Simulation summary

[PBE] wurtzite InAs in P63mc, (10-10) surface, 7.5 Å film: CBM depth below vacuum = 4.14 eV [measured: InAs (F-43m): electron affinity 4.9 eV (300 K)]
[PBEsol] ordered Sn0.75Si0.25S2, neutral sulfur vacancy (site 3 of 3) in a sheet, supercell of 24 atoms (remark: doubtful): CBM depth below vacuum = 5.28 eV
[HSE06] (001) rock-salt lead telluride surface in Fm-3m, #225, slab thickness = 9.8 Å: CBM depth below vacuum = 3.60 eV [measured: PbTe (Fm-3m): electron affinity 4.6 eV]
[PBE+D4] (010) monoclinic KLaC2O6 surface in Cm, #8, slab thickness = 5.2 Å: CBM depth below vacuum = 2.06 eV
[HSE06] (11-20) trigonal ordered Mg0.5Zn0.5O surface in P3m1, #156, slab thickness = 9.8 Å: CBM depth below vacuum = 3.05 eV
[r2SCAN+rVV10] rhombohedral BiScSTe2 in R3m, #160, nanosheet, thickness 1 layer (remark: doubtful): CBM depth below vacuum = 5.04 eV
[PBE] (11-20) trigonal GaAl2P3 surface in P3m1, #156, slab thickness = 3.9 Å: CBM depth below vacuum = 3.75 eV
[PBE] LiBaBi in P-62m, (10-10) surface, 7.3 Å film: CBM depth below vacuum = 2.37 eV
[r2SCAN+rVV10] rhombohedral GeSb2SeTe3 in R3m, #160, nanosheet, 2-layer slab (remark: doubtful: the smearing may have much effect on the result): CBM depth below vacuum = 4.07 eV
[HSE06@PBE] (11-20) trigonal ordered Ga0.5Al0.5N surface in P3m1, #156, slab thickness = 9.4 Å: CBM depth below vacuum = 3.08 eV
[PBEsol] In3PAs2 in P3m1, (11-20) surface, 6.4 Å film: CBM depth below vacuum = 4.59 eV
[r²SCAN] (100) tetragonal silver sulfide surface in P43212, #96, slab thickness = 4.5 Å: CBM depth below vacuum = 4.30 eV [measured: Ag2S (P21/c): electron affinity 3.66 eV]